{"formula": "CaSeO3", "sg": "P21/c", "xc": "r2SCAN", "remark": "doubtful: it includes the strain energy of another functional's geometry", "formation energy [eV/atom]": -2.07}
{"formula": "MgRuAl", "sg": "Amm2", "xc": "HSE06", "density of states within about 0.2 eV of the Fermi level [states/eV per atom]": 0.277}
{"formula": "K2NiF4-type Sr2VO4", "xc": "r2SCAN", "formation energy [eV/atom]": -3.08}
{"formula": "monoclinic SrCuNiP2", "sg": "C2", "xc": "r2SCAN", "formation energy [eV/atom]": -0.74}
{"formula": "triclinic C14H14Cl2N2OCd", "sg": "P-1", "xc": "r²SCAN+D3(BJ)", "formation energy [eV/atom]": -0.23}
{"formula": "rhombohedral RhCo2CuAl4", "sg": "R-3m", "xc": "PET-OMat-S (machine-learned potential)", "bulk modulus [GPa]": 158}
{"formula": "trigonal NbGeC2", "sg": "P3m1", "case": "-1% biaxial strain in the (0001) plane", "xc": "revTPSS", "density of states within about 0.4 eV of the Fermi level [states/eV per atom]": 0.327}
{"formula": "rhombohedral ZrWTi3C5", "sg": "R3m", "xc": "PET-MAD-S 1.6 (machine-learned potential)", "lowest optical phonon at the zone centre (negative if imaginary) [cm⁻¹]": 64.59}
{"formula": "orthorhombic KAsS3", "sg": "Immm", "xc": "HSE06", "calculated smallest direct gap [eV]": 2.297}
{"formula": "monoclinic C8H6Te2", "sg": "P2_1/c", "xc": "r²SCAN+D3(BJ)", "volume [Å³/atom]": 13.4}
{"formula": "AgNCO", "sg": "Cmcm", "case": "at 8 GPa", "xc": "r²SCAN+D3(BJ)", "volume [Å³/atom]": 12.0}
{"formula": "CuGaSi2O6", "sg": "R3", "xc": "r2SCAN", "volume [Å³/atom]": 8.9}
{"formula": "cubic LiRu3C", "sg": "Pm-3m", "xc": "r2SCAN", "remark": "without LO-TO splitting", "highest zone-center phonon [cm-1]": 509}
{"formula": "CaLaPt2Ni6B2", "sg": "P6/mmm", "case": "-1% biaxial strain in the (0001) plane", "xc": "WC", "volume [Å³/atom]": 13.2}
{"formula": "trigonal Ti2C (dititanium carbide)", "sg": "P-3m1", "xc": "LDA", "density of states within about 0.2 eV of the Fermi level [states/eV per atom]": 0.809, "mean Fermi velocity [10⁵ m/s]": 2.360}
{"formula": "trigonal Sr2SI2", "sg": "P-3m1", "xc": "DD-r²SCANH", "calculated smallest direct gap [eV]": 5.344, "median energy of the optical transitions [eV]": 9.005}